DFT results

ion-pair dissociation of gaseous SiS into Si⁺ and S⁻ by electron impact by ωB97M-V//ωB97X-D3(BJ) (remark: not checked against measurements) -> E_th (thermochemical, 0 K) 12.16 eV
the reaction MoO(NH)Cl2* + H* → MoO(NH)Cl* + HCl* on Mo/N-terminated β-Mo2N(001) by optB88-vdW//rev-vdW-DF2 (remark: the same calculation in rev-vdW-DF2 missed its lab check; the program warned about an electronic state; only an estimate, as no saddle converged) -> E_act vs. separately adsorbed reactants 2.33 eV
a (001) superlattice of rutile TiO2 and SnO2, 2 and 2 cation planes in turn, stress-free, space group P-421m, the ideal rutile cell's axes a ≤ b, single domain at 0 K and fixed strain by LDA (remark: the same calculation in r2SCAN+rVV10 missed its lab check; undoped rutile TiO2 comes out much too soft) -> isotropic average of the static dielectric tensor 55.4, static permittivity ε_⊥ perpendicular to the layers 24.8, a-axis static dielectric constant 70.8, b-axis static dielectric constant 70.8, static dielectric tensor component ε_cc 24.8
Mg and Ge co-doped wurtzite AlN (8.33% and 8.33% of cation sites, respectively), relaxed lattice parameters and positions (zero stress), one Al₄₀Mg₄Ge₄N₄₈ SQS, no configurational averaging by LDA (remark: the same calculation in r2SCAN+rVV10 missed its lab check) -> optical dielectric constant normal to the c-axis 4.59, ε∞ (E ∥ c) 4.82
silanol-terminated SiO₂ (α-cristobalite, (101) face) with 4.9 single ≡Si–OH sites per nm², C atom (in CH5AlN; bonded to 3 H and Al) of the adsorbed product of the step O-AlMe2* + NH3 → O-AlMe(NH2)* + CH4 (earlier: AlMe3 monomer binds at O-H and loses Me as CH4), adsorbed at a surface density of 0.61 × 10¹⁴ per cm² by HSE06 ΔSCF on r2SCAN+rVV10 geometries (remark: not checked against measurements; the product may have lower forms) -> ΔBE(C 1s) vs. C bonded to 3 H and Al in AlMe3(g) -0.39 eV
amorphous HfO2 with 6.7 OH per nm², reaction O-H* + HfI4 → O-HfI3* + HI at a full inhibitor layer of acetylacetone (enol) (bound by Hacac + OH* → C5H7O2* + H2O; 3.3 per nm²), 1.19 nm² cell, gas at 10 Pa by transition-state theory on ωB97M-V//r2SCAN+rVV10 (remark: not checked against measurements; a surface atom is drawn up, over an unknown barrier; one patch of a glass that a learned potential made; with estimated vibrations) -> Arrhenius activation energy of the gaseous product's desorption step, 250 °C 0.31 eV, lg(k_des/s⁻¹) for gaseous product desorption, T = 250 °C 12.5
reaction Cu(iPr-amd)* → Cu(CH3CH(CH2)NC(CH3)NCH(CH3)CH3)* + H* on Al-terminated θ-CuAl2(001), iPr-amd: N,N'-diisopropylacetamidinate by rev-vdW-DF2 (remark: this method puts whole depositions too far uphill) -> energy change of the surface reaction, each species adsorbed on its own 0.21 eV
Al(N(CH₃)₂)F₂* → Al(N(CH₃)₂)F* + F* on the Al/Co-terminated CoAl(110) surface by RPBE//rev-vdW-DF2 (remark: no saddle was found on the path) -> E_max(proposed path) − E(adsorbed reactant) 0.74 eV, E_max of the proposed path vs. gas-phase reactant -0.37 eV
clean Rh(111), Cl atom (in Cl5W; bonded to W, and to 2 Rh of the surface) of reacted WCl6 (split into Cl5W (on Rh) and Cl (on Rh)), adsorbed at a surface density of 1.01 × 10¹⁴ per cm² by PBEsol ΔSCF on r2SCAN+rVV10 geometries (remark: not checked against measurements; other products may be lower) -> Cl 2p3/2 core-electron binding energy shift (ΔCEBE) relative to Cl bound to W in an isolated WCl₆ molecule once the adsorbate-free substrate's work function is added -1.72 eV
β-Si3N4 in P63/m, interstitial Ag, with the pure elements as reservoirs by HSE06 (remark: a lower state may be missing; not checked against measurements) -> E_form (E_F at midgap) 3.16 eV, equilibrium charge state for a mid-gap Fermi level 1 e, energy of formation for net charge +1 with the electron chemical potential at the VBM 0.28 eV, energy of formation for net charge 0 with the electron chemical potential at the VBM 4.77 eV, energy of formation for net charge -1 with the electron chemical potential at the VBM 9.44 eV, energy of formation for net charge -3 with the electron chemical potential at the VBM 19.82 eV
gas-phase ion-pair formation e⁻ + SiPh(OMe) → SiPh⁺ + OCH3⁻ + e⁻ by PBE0-D3(BJ)//ωB97X-D3(BJ) (remark: not checked against measurements) -> E_th (thermochemical, 0 K) 9.66 eV
the second transition state in the aqueous cleavage of the Si-O bond of Si(OH)3-OSiH3 (a cluster model of SiO2) by water (helped by HF), 3 further explicit waters, etchant at 1 mol/L, associative path; at this point: H transfer by ωB97M-V/SMD//B3LYP-D4 -> Wiberg bond index (WBI) for the Si-O bond to the departing group 0.67, central Si atomic charge (IAO) 1.88 e, IAO partial charge of the leaving oxygen atom -1.02 e